Calculated properties

Within DD-r²SCANH, AlB4N5 in I-4 (+3% [001] uniaxial strain, lateral dimensions fixed) is found to have a calculated band gap of 5.86 eV. Within MACE-MPA-0 (machine-learned potential), Ba3La6CoRu2 in P-31m (remark: without LO-TO splitting) is found to have an ω_max(Γ) of 125 cm^-1. Within r2SCAN meta-GGA, ordered In0.5Al0.5P0.5Sb0.5 in P3m1 is found to have a cell volume per atom of 27.5 Å3/atom. MgSc2CSn in P4/mmm was studied in r2SCAN meta-GGA, where its D(E) averaged from about 0.2 eV below to about 0.2 eV above E_F equals 0.110 states/eV per atom, its G_VRH equals 83.66 GPa, its polycrystalline Young's modulus (Hill) equals 195.6 GPa, its C11 equals 222.7 GPa, its C12 equals 37.58 GPa and its C13 equals 45.12 GPa.